cubic intermetallic HfMnAuRh (F-43m, #216); PBEsol+SOC; net spin moment 1.10 μB/atom
orthorhombic intermetallic TiAg (Pmma, #51); r²SCAN+SOC; net spin moment 0.65 μB/atom